We ran r2SCAN-D4//ωB97X-D3(BJ) on the gas-phase reaction e + Hf(SH)2 → Hf(SH)⁻ + SH (dissociative attachment, rearranged anion) (remark: not checked against measurements) and found that its thermochemical threshold energy at 0 K is 1.25 eV.

When the gas-phase dissociative ionization e⁻ + InMe2(NMe2) → InMe2 + NMe2⁺ + 2 e⁻ is calculated with r2SCAN-D4//ωB97X-D3(BJ) (remark: not checked against measurements; a ground state's spin is unsure; the ion is taken intact, though it has a lower isomer), the thermochemical threshold energy at 0 K is 11.04 eV.

We ran r2SCAN-D4//ωB97X-D3(BJ) on the gas-phase dissociative electron attachment e⁻ + Si(SiMe3)F2 → Si(SiMe3)F⁻ + F (remark: not checked against measurements) and found that its thermochemical threshold energy at 0 K is 4.52 eV.

When the gas-phase ion-pair formation e⁻ + Mo(CO)5(PMe3) → Mo(CO)4(PMe3)⁻ + CO⁺ + e⁻ is calculated with B2GP-PLYP-D3(BJ)//ωB97X-D3(BJ) (remark: not checked against measurements), the thermochemical threshold energy at 0 K is 14.43 eV.

We ran B2GP-PLYP-D3(BJ)//ωB97X-D3(BJ) on dissociative ionization of gaseous YCl3(NH3) to YCl3⁺ + NH3 + 2e⁻ by electron impact (remark: not checked against measurements) and found that its thermochemical threshold energy at 0 K is 12.12 eV.

We ran PBE0-D3(BJ)//ωB97X-D3(BJ) on the process MoClI(g) + e⁻ → MoI(g) + Cl⁺(g) + 2e⁻ (remark: not checked against measurements) and found that its thermochemical threshold energy at 0 K is 16.78 eV.

We ran ωB97M-V//ωB97X-D3(BJ) on the gas-phase ion-pair formation e⁻ + FeCpCl(CO) → FeCpCl⁻ + CO⁺ + e⁻ (remark: not checked against measurements; a ground state's spin is unsure) and found that its thermochemical threshold energy at 0 K is 13.17 eV.

We ran PBE0-D3(BJ)//ωB97X-D3(BJ) on the gas-phase DI channel e⁻ + SiF2(SH) → 2e⁻ + SiF(SH)⁺ + F (remark: not checked against measurements) and found that its thermochemical threshold energy at 0 K is 13.88 eV.

We ran PBE0-D3(BJ)//ωB97X-D3(BJ) on the gas-phase dissociative electron attachment e⁻ + 4-NCC6H4NH2 → C7H5N2 (SMILES N#Cc1ccc([NH])cc1) + H⁻ (parent molecule: 4-aminobenzonitrile) (remark: not checked against measurements) and found that its thermochemical threshold energy at 0 K is 3.31 eV.

When the dissociation of an isolated AlO(OH) molecule into Al(OH) and O⁻ upon capture of a free electron is calculated with ωB97M-V//ωB97X-D3(BJ) (remark: not checked against measurements), the thermochemical threshold energy at 0 K is 2.73 eV.

We ran B2GP-PLYP-D3(BJ)//ωB97X-D3(BJ) on the gas-phase dissociative ionization e⁻ + PhCN → C7H4N⁺ (SMILES N#Cc1[c]cccc1) + H + 2 e⁻ (parent molecule: benzonitrile) (remark: this method's mean absolute error is over its lab check's limit) and found that its thermochemical threshold energy at 0 K is 13.80 eV.

When the gas-phase dissociative electron attachment e⁻ + Ge(OEt) → Ge⁻ + OEt is calculated with B2GP-PLYP-D3(BJ)//ωB97X-D3(BJ) (remark: not checked against measurements; a structure keeps a stray imaginary mode), the thermochemical threshold energy at 0 K is 2.59 eV.